Computed values

hexagonal InN in #186, (10-10) inversion domain boundary with the IDB* structure, under 3% tensile strain along the plane's normal, counting the work against that constant stress; HSE06 on r2SCAN geometries (remark: not checked against measurements); fault energy per unit area: 157 mJ/m²